Simulation summary

Tantalum-vacancy-assisted migration of tantalum-site tungsten in bcc tantalum (path: the lowest for long-range travel) was studied in PBEsol (remark: this method missed its lab check), where its migration volume (positive if pressure raises the barrier) equals 0.7 Å³, its rate of change of the diffusion barrier with equibiaxial tensile strain in the (110) plane, lowest value over orientations equals -26 meV/%, its highest slope of migration energy vs. tensile biaxial strain in the (110) plane among hop orientations equals 8 meV/% and its change in migration barrier per unit tensile strain, uniaxial stress along [100] equals -2 meV/%.

Within r2SCAN, N migration by the vacancy mechanism in CuAu-I ordered InGaAs2 (P-4m2) (an ordered alloy, path: the lowest for long-range travel along one line, on As's site, paired with a vacancy of As, charge +1) (remark: a rival form or path lies close; not checked against measurements) is found to have a migration volume (positive if pressure raises the barrier) of 9.2 Å³, a rate of change of the diffusion barrier with equibiaxial tensile strain in the (001) plane of 68 meV/%, a smallest (signed) strain coefficient of the migration barrier over all orientations, uniaxial tension along tetragonal [100] of -67 meV/% and a highest slope of migration energy versus tensile strain among orientations, uniaxial stress along [100] (tetragonal axes) of 134 meV/%.

Iridium-vacancy-assisted migration of iridium-site ruthenium in fcc iridium (Fm3̄m, No. 225) (path: the lowest for long-range travel) was studied in r2SCAN (remark: a rival form or path lies close; the same calculation in PBEsol missed its lab check), where its migration volume (positive if pressure raises the barrier) equals 4.2 Å³, its rate of change of the diffusion barrier with equibiaxial tensile strain in the (111) plane, lowest value over orientations equals -161 meV/%, its highest slope of migration energy vs. tensile biaxial strain in the (111) plane among hop orientations equals -134 meV/%, its min. dE_m/dε over orientations (uniaxial stress ∥ [100], tensile ε > 0) equals -186 meV/% and its highest change in migration barrier per unit tensile strain over all orientations, uniaxial stress along [100] equals 27 meV/%.

Yttrium-vacancy-assisted migration of yttrium-site silicon in bixbyite yttrium oxide (path: the lowest for long-range travel, charge -2) was studied in HSE06 (remark: a rival form or path lies close; not checked against measurements), where its migration volume (positive if pressure raises the barrier) equals -6.3 Å³, its rate of change of the diffusion barrier with equibiaxial tensile strain in the (001) plane, lowest value over orientations equals -24 meV/%, its highest slope of migration energy vs. tensile biaxial strain in the (001) plane among hop orientations equals 188 meV/%, its min. dE_m/dε over orientations (uniaxial stress ∥ [110], tensile ε > 0) equals -43 meV/% and its highest change in migration barrier per unit tensile strain over all orientations, uniaxial stress along [110] equals 190 meV/%.